Computed values

polar orthorhombic hafnium(IV) oxide (Pca2_1, orthorhombic), Zr-C pair (ZrHf–CO), charge +1, spin 1/2, on the O site with 4 Hf at a mean 2.18 Å, about C1 symmetry, nucleus: Hf with 6 O at 2.05 to 2.24 Å and 1 C at 2.36 Å, 2.36 Å from the atom with the most spin by HSE (remark: the electron may be partly the host's own; the isotropic part lacks core polarization) → isotropic ¹⁷⁷Hf hyperfine coupling a 79.1 MHz, axial ¹⁷⁷Hf hyperfine coupling b (A∥ = a + 2b) 7.99 MHz